Formula  Space group  Case  Theory  Remark  Result
tetragonal PdNi₂Zn  No. 123  -  LDA (VWN)  -  density of states within about 0.2 eV of the Fermi level 1.121 states/eV per atom; mean Fermi velocity 2.664 10⁵ m/s; spin polarisation near the Fermi level -31.74 %; largest spin moment on one atom 0.445 μB
trigonal WHfS₂Se₂  No. 156  -  optB88-vdW  -  density of states within about 0.2 eV of the Fermi level 0.282 states/eV per atom
MnIr8  I4/mmm  -  TPSS  -  density of states within about 0.2 eV of the Fermi level 0.855 states/eV per atom; spin polarisation near the Fermi level 1.34 %; largest spin moment on one atom 3.002 μB
tetragonal WGe₂  No. 139  (110) biaxial strain, ε = -1.2%  PBEsol+D3(BJ)+SOC  -  density of states within about 0.2 eV of the Fermi level 0.257 states/eV per atom; mean Fermi velocity 4.384 10⁵ m/s
rhombohedral CaYSe₂  No. 166  -  r2SCAN  -  density of states within about 0.2 eV of the Fermi level 0.364 states/eV per atom; mean Fermi velocity 6.350 10⁵ m/s; shear modulus (Hill average) 42.38 GPa; Young's modulus (Hill average) 104.9 GPa; elastic constant C11 120.7 GPa; elastic constant C12 32.93 GPa
Mg2Y3Ga  P-3m1  -  r2SCAN  -  density of states within about 0.2 eV of the Fermi level 0.837 states/eV per atom; shear modulus (Hill average) 34.06 GPa; Young's modulus (Hill average) 83.96 GPa; elastic constant C11 112.2 GPa; elastic constant C12 30.91 GPa; elastic constant C13 16.00 GPa
rhombohedral CuHfF₆  No. 148  -  r2SCAN  -  density of states within about 0.2 eV of the Fermi level 0.549 states/eV per atom; spin polarisation near the Fermi level -100 %; largest spin moment on one atom 0.821 μB
orthorhombic Hf₂ZrVN₄  No. 47  9 GPa  r2SCAN  -  density of states within about 0.2 eV of the Fermi level 0.282 states/eV per atom; spin polarisation near the Fermi level 1.79 %; largest spin moment on one atom 1.892 μB
HfTi2Cr2N5  R-3m  -  r2SCAN  not the ground state  density of states within about 0.2 eV of the Fermi level 0.290 states/eV per atom; largest spin moment on one atom 2.392 μB
cubic Sc₃Sn  No. 221  -  SCAN  -  density of states within about 0.2 eV of the Fermi level 2.020 states/eV per atom; mean Fermi velocity 1.882 10⁵ m/s
hexagonal ZrScP₄  No. 191  -  HSE06  -  density of states within about 0.2 eV of the Fermi level 0.448 states/eV per atom
tetragonal RuCuAl₂  No. 123  -  r2SCAN  -  density of states within about 0.2 eV of the Fermi level 0.280 states/eV per atom; mean Fermi velocity 6.967 10⁵ m/s
FeSn8  P-62m  -  r2SCAN  -  density of states within about 0.2 eV of the Fermi level 0.630 states/eV per atom
monoclinic V₇Mo₂  No. 12  2 GPa  optB88-vdW  -  density of states within about 0.2 eV of the Fermi level 1.380 states/eV per atom
tetragonal Ti₅WRe₄  No. 123  4 GPa  HSE06  -  density of states within about 0.2 eV of the Fermi level 0.778 states/eV per atom; shear modulus (Hill average) 50.59 GPa; Young's modulus (Hill average) 142.2 GPa; elastic constant C11 359.2 GPa; elastic constant C12 211.8 GPa; elastic constant C13 206.0 GPa
monoclinic TiZn₂Al₅  No. 12  (010) biaxial strain, ε = +2%  PBEsol  -  density of states within about 0.2 eV of the Fermi level 0.350 states/eV per atom; energy relative to the unstrained cell 7.011 meV/atom; mean in-plane stress, positive in tension 3.373 GPa
HfTa2SiC4  P3m1  on the lattice of HfTi2SiC4  LDA  -  density of states within about 0.2 eV of the Fermi level 0.189 states/eV per atom
cubic IrCo₃  No. 221  with the lattice vectors of IrPd₃  PBEsol  doubtful  density of states within about 0.2 eV of the Fermi level 1.433 states/eV per atom
orthorhombic Al₃P₂As  No. 71  -  HSE06  -  density of states within about 0.2 eV of the Fermi level 0.233 states/eV per atom
monoclinic ordered TiSi₀.₇₅Ge₀.₂₅  No. 10  ε_[100] = +1.5%, uniaxial  r2SCAN+rVV10  -  density of states within about 0.2 eV of the Fermi level 0.516 states/eV per atom
tetragonal Ru₈Si  No. 139  ε_[110] = -1.2%, uniaxial  PBEsol  -  density of states within about 0.2 eV of the Fermi level 0.912 states/eV per atom; energy relative to the unstrained cell 1.903 meV/atom; uniaxial stress, positive in tension -3.888 GPa
orthorhombic LiMgLa₂Ru₂Si₄  No. 21  (001) biaxial strain, ε = +3%  PBEsol  -  density of states within about 0.2 eV of the Fermi level 0.798 states/eV per atom; energy relative to the unstrained cell 18.24 meV/atom; mean in-plane stress, positive in tension 5.168 GPa
tetragonal Zr₂MnIr₂NiAl₂  No. 115  -  PBEsol  -  density of states within about 0.2 eV of the Fermi level 0.522 states/eV per atom
tetragonal Y₃Rh₂Pt  No. 123  with the lattice vectors of Sc₃Rh₂Pt  r2SCAN+SOC  doubtful  density of states within about 0.2 eV of the Fermi level 0.377 states/eV per atom